Computed values

According to r2SCAN meta-GGA, the (104̄) surface plane of ordered ZrSe₁.₅S₁.₅ (P2₁/m, monoclinic) has a surface energy of 0.17 J/m².
According to r²SCAN+rVV10, the (110) surface of Pt2BP7F24 (Pm) has a surface energy of 0.09 J/m².
According to r²SCAN+rVV10, the (011̄4) surface plane of Ag₂Cu₂Te₃I₂ (P3̄m1, trigonal) (remark: perhaps lowered by a distortion) has a surface energy of 0.27 J/m².
According to r2SCAN meta-GGA, the (210) surface of Ca6SnO8 (Fm-3m) has a surface energy of 1.29 J/m².
At the r²SCAN+rVV10 level, the (100) surface plane of copper protactinium telluride (Cu₃PaTe₄) (P4̄3m, cubic) shows a surface energy of 0.39 J/m².
At the r2SCAN meta-GGA level, the (101̄0) surface plane of barium hafnium oxide (Ba₄HfO₆) (R3̄c, rhombohedral) shows a surface energy of 0.78 J/m².
According to r²SCAN+rVV10, the (0001) surface of Li2CdTe2 (P3m1) (remark: may be polar) has a surface energy of 0.46 J/m².
At the r²SCAN+rVV10 level, the (001) surface plane of thallium copper scandium sulfide (Tl₅Cu₄Sc₁₀S₂₀) (P1̄, triclinic) shows a surface energy of 0.54 J/m².
At the r2SCAN meta-GGA level, the (211) surface plane of lanthanum yttrium aluminum oxide (La₇YAl₈O₂₄) (Pm3̄m, cubic) (remark: may be polar) shows a surface energy of 1.89 J/m².
At the r2SCAN meta-GGA level, the (001) surface plane of tetragonal chromium monoboride shows a surface energy of 2.98 J/m².
At the r2SCAN meta-GGA level, the (311) surface plane of intermetallic TaFeRuAl (F4̄3m, cubic) (ISPIN = 1) (remark: may be polar) shows a surface energy of 3.50 J/m².
According to r2SCAN meta-GGA, the (105) surface of ThGe (I41md) has a surface energy of 0.88 J/m².
At the r2SCAN meta-GGA level, the (213̄1) surface plane of niobium manganese cobalt silicide (NbMnCo₃Si) (R3m, rhombohedral) shows a surface energy of 2.58 J/m².
At the r2SCAN meta-GGA level, the (110) surface plane of Li₁₂O₄ICl₃ (Im3̄m, cubic) shows a surface energy of 0.67 J/m².
According to r2SCAN meta-GGA, the (101̄4) surface plane of Ba₂NdSbO₆ (R3̄, rhombohedral) has a surface energy of 1.14 J/m².
According to r²SCAN+rVV10, the (112) surface plane of (CO₂)(TeF₆) (Cmmm, orthorhombic) has a surface energy of 0.12 J/m².
At the DFT (PBEsol) level, the (101) surface of Zr4BN (Imma) shows a surface energy of 1.97 J/m².
According to r2SCAN meta-GGA, the (111̄) surface plane of palladium antimonide (Pd₄Sb) (C2/m, monoclinic) has a surface energy of 1.25 J/m².
According to r2SCAN meta-GGA, the (11-20) surface of Mn2FeRh3 (P-3m1) has a surface energy of 2.17 J/m².
According to r²SCAN+U+rVV10, the (110) surface plane of cupric nitrate (Cu(NO₃)₂) (I4₁/a, tetragonal) (remark: perhaps lowered by a distortion) has a surface energy of 0.41 J/m².
At the r²SCAN+rVV10 level, the (100) surface plane of palladium platinum selenide (PdPtSe₂) (P4₂/m, tetragonal) shows a surface energy of 1.04 J/m².
At the r²SCAN+U level, the (101̄0) surface plane of copper beryllium aluminum oxide (CuBe₄AlO₆) (P6₃/mmc, hexagonal) shows a surface energy of 1.43 J/m².
At the r2SCAN meta-GGA level, the (011) surface of Li2Cu2HgZnSnSiS8 (P2) shows a surface energy of 0.49 J/m².
At the r2SCAN meta-GGA level, the (301) surface plane of intermetallic ReCo₈ (I4/mmm, tetragonal) shows a surface energy of 2.43 J/m².
At the r2SCAN meta-GGA level, the (102) surface plane of strontium rhodium germanide (SrRhGe₃) (P4/nmm, tetragonal) shows a surface energy of 0.45 J/m².
At the r2SCAN meta-GGA level, the (001) surface of WMoO6 (P-1) shows a surface energy of 0.36 J/m².
At the r2SCAN meta-GGA level, the (101) surface plane of Ti₃VReNiO (I4₁md, tetragonal) shows a surface energy of 2.42 J/m².
At the r²SCAN+rVV10 level, the (100) surface of AgBiP2S6 (P21) shows a surface energy of 0.29 J/m².
At the r2SCAN meta-GGA level, the (112̄1) surface plane of iridium monoboride (IrB) (P6̄m2, hexagonal) shows a surface energy of 1.93 J/m².
At the r2SCAN meta-GGA level, the (100) surface of CuV2O6 (I-42d) shows a surface energy of 0.35 J/m².
According to r2SCAN meta-GGA, the (0001) surface plane of Al₅C₃N (P6₃mc, hexagonal) (remark: may be polar) has a surface energy of 1.33 J/m².
According to r2SCAN meta-GGA, the (01-15) surface of InSbSe (P3m1) (remark: perhaps lowered by a distortion) has a surface energy of 0.44 J/m².